Calculated properties

(10-11) Ba₂Pt₃Ag₈Cd₆ surface (R-3m, rhombohedral) by DFT-r2SCAN → workfunction 3.39 eV
(100) Th₂GeSe surface (I4₁/amd, tetragonal) by r2SCAN+rVV10 → workfunction 3.14 eV
(01-11) CsSc₂SnTe₂ surface (P-3m1, trigonal) by DFT-r2SCAN → workfunction 2.94 eV
(221) L12 ErPt₃ surface by DFT-r2SCAN → workfunction 4.24 eV
(001) Ni₇Pt₄Te surface (I4/mmm, tetragonal) by DFT-r2SCAN → workfunction 4.38 eV
(110) Ta₃VNi₂ surface (Fmm2, orthorhombic) by DFT-r2SCAN → workfunction 4.31 eV
(110) Ta₃WNi₂ surface (Fmm2, orthorhombic), no spin by DFT-r2SCAN → workfunction 4.38 eV
Ni2CuZn2Ga (P4/mmm), (111) surface, no spin by DFT-r2SCAN → workfunction 4.58 eV